Calculated properties

Crystal & Space group & Case & Functional & Remark & Result \\
\hline
Pd$_5$Ge & C2/m & - & DFT-r2SCAN & - & N(E) within ~0.2 eV of E$_F$ 0.555 states/eV per atom \\
Z phase (CrTaN) & - & - & LDA (VWN) & - & N(E) within ~0.2 eV of E$_F$ 0.349 states/eV per atom \\
Re$_3$Si & Pm-3n & - & HISS & - & N(E) within ~0.2 eV of E$_F$ 0.689 states/eV per atom \\
CuAuV$_2$ & P4/mmm & - & vdW-DF-cx & - & N(E) within ~0.2 eV of E$_F$ 1.105 states/eV per atom; mean Fermi speed 3.081 10⁵ m/s \\
Mo$_2$NbTaC$_3$ & R3m & - & SOGGA & - & N(E) within ~0.2 eV of E$_F$ 0.454 states/eV per atom \\
moncheite (PtTe$_2$) & - & +1% strain applied along the [11-20] axis & r2SCAN-L & - & N(E) within ~0.2 eV of E$_F$ 0.400 states/eV per atom; mean Fermi speed 4.775 10⁵ m/s; E(ε) − E(0) 0.777 meV per atom; uniaxial tensile stress (negative in compression) 0.935 GPa \\
NiPtIrTi & Pmmm & - & DFT-HSE06 & doubtful: the cells may be in different spin or electronic states, so their differences needn't come from the stated change & N(E) within ~0.2 eV of E$_F$ 0.541 states/eV per atom; G$_H$ 135.5 GPa; Hill Young's modulus E$_H$ 348.0 GPa \\
Al$_3$CuAuNiZr$_3$ & P-6 & - & sX-LDA & - & N(E) within ~0.2 eV of E$_F$ 0.457 states/eV per atom \\
AlCuHf$_2$ & Amm2 & - & vdW-DF3-opt2 & - & N(E) within ~0.2 eV of E$_F$ 1.040 states/eV per atom; mean Fermi speed 2.652 10⁵ m/s \\
Si$_4$GeSn$_3$ & Cmm2 & (001) biaxial strain, ε = +1.5% & WC+SOC & - & N(E) within ~0.2 eV of E$_F$ 0.040 states/eV per atom \\
B2 AuMg & Pm-3m & - & DFT-r2SCAN & - & N(E) within ~0.2 eV of E$_F$ 0.270 states/eV per atom; mean Fermi speed 14.04 10⁵ m/s \\
Ag$_2$RuW & Ama2 & - & HSE03+SOC & - & N(E) within ~0.2 eV of E$_F$ 0.389 states/eV per atom \\
hcp Ru & - & - & N12 & - & N(E) within ~0.2 eV of E$_F$ 0.835 states/eV per atom; mean Fermi speed 6.311 10⁵ m/s \\
GaRuSr$_2$ & R3m & (0001) biaxial strain, ε = +1.5% & DFT-r2SCAN & - & N(E) within ~0.2 eV of E$_F$ 0.804 states/eV per atom; mean Fermi speed 3.821 10⁵ m/s; E(ε) − E(0) 4.995 meV per atom; average in-plane stress (σ$_{xx}$ + σ$_{yy}$)/2 (tensile > 0) 1.532 GPa \\
WTiC & P31m & - & DFT (LDA) & - & N(E) within ~0.2 eV of E$_F$ 0.507 states/eV per atom \\
AuCuY$_2$ & Fm-3m & - & MS0 & - & N(E) within ~0.2 eV of E$_F$ 0.526 states/eV per atom; mean Fermi speed 4.928 10⁵ m/s \\